First-principles data

the transition state of HF$_{2}$⁻-mediated Ge-Si bond scission in GeH$_{2}$(SiH$_{3}$)-SiH$_{3}$ (a SiGe cluster model) in aqueous solution (no further explicit waters, etchant at 1 mol/L, direct path with no adduct; at this point: 2 Ge-F bonds form, Ge-Si breaks and H transfer) was studied in ωB97M-V/SMD//B3LYP-D4, where its Ge-Si WBO (bond to leaving group) equals 0.07, its q$_{IAO}$(central Ge) equals 0.69 e, its IAO charge on the leaving Si equals -0.05 e and its Wiberg bond index of the forming Ge–F bond equals 0.56.

Within ωB97M-V/SMD//B3LYP-D4, the first transition state in the aqueous oxidation of the Ge-Si bond of Ge(SiH3)3-SiH3 (a cluster model of SiGe) by H2O2 with NH3 (3 further explicit waters, etchant at 1 mol/L, its parts already together, multistep oxidation; at this point: Si-O forms) is found to have a Ge-Si WBO (bond to leaving group) of 0.96, a q$_{IAO}$(central Ge) of -0.29 e and an IAO charge on the leaving Si of 0.51 e.